Simulation summary

Ga<sub>12</sub>Sn<sub>3</sub>Sb<sub>6</sub>TeS<sub>2</sub> (Fmm2) / HSE06 hybrid DFT / energy of mixing from Ga4SnSb2Te and Ga4SnSb2S in the Fmm2 structure -4.410 meV/atom